Calculated properties

Formula; Functional; Remark; Surface-diffusion hop rate per path, lowest-barrier direction, 25 °C [s⁻¹]; Surface-diffusion hop rate per path, lowest-barrier direction, 100 °C [s⁻¹]; Surface-diffusion hop rate per path, lowest-barrier direction, 250 °C [s⁻¹]; Surface-diffusion hop rate per path, lowest-barrier direction, 400 °C [s⁻¹]
Re/Pt(111) (single adatom); transition-state theory on r²SCAN+rVV10; this method missed its lab check on barriers; 630000; 1.6e+07; 6e+08; 4.6e+09